Task: estimate the GGA-PBEsol result for the lithium magnesium antimonide Li2MgSb (#194).
Answer: E_f -0.35 eV atom⁻¹

Task: estimate the r²SCAN result for intermetallic PdAu (#221) (remark: doubtful: it includes the strain energy of another functional's geometry).
Answer: E_f -0.06 eV atom⁻¹

Task: estimate the GGA-PBEsol result for the lutetium niobium oxide LuNbO4 (#115).
Answer: E_f -3.02 eV atom⁻¹

Task: estimate the revPBE result for the cesium silver oxide CsAgO (#139) (started as I4/mmm) (remark: doubtful: it includes the strain energy of another functional's geometry).
Answer: E_f -0.67 eV atom⁻¹

Task: estimate the GGA-PBE result for D023 TiAl3 (#139).
Answer: E_f -0.41 eV atom⁻¹
In the lab, TiAl3 (γ, I4/mmm) shows a formation enthalpy of -142.3 kJ/mol, or -0.3687 eV/atom.

Q: What does rev-vdW-DF2 give for the chromium vanadium sulfide CrVS4 (#187) (remark: doubtful: it includes the strain energy of another functional's geometry)?
A: The E_f is -0.91 eV atom⁻¹.

Task: estimate the GGA-PBE result for NbWCN (#156).
Answer: E_f -0.60 eV atom⁻¹

Q: What does revPBE give for Ba2LaTaO6 (C2/m) (remark: doubtful: it includes the strain energy of another functional's geometry)?
A: The E_f is -2.94 eV atom⁻¹.

Q: What does GGA-PBE give for the barium platinum selenide BaPt2Se3 (#92)?
A: The E_f is -0.89 eV atom⁻¹.

Q: What does MACE-MPA-0 (machine-learned potential) give for Al6C3N2 (#166)?
A: The E_f is -0.54 eV atom⁻¹.

Q: What does MACE-MPA-0 (machine-learned potential) give for the indium lithium oxide InLiO (#111)?
A: The E_f is -1.07 eV atom⁻¹.

Q: What does PBE+D3(BJ) give for GaAlNAs (#25) (remark: doubtful: it includes the strain energy of another functional's geometry)?
A: The E_f is -0.35 eV atom⁻¹.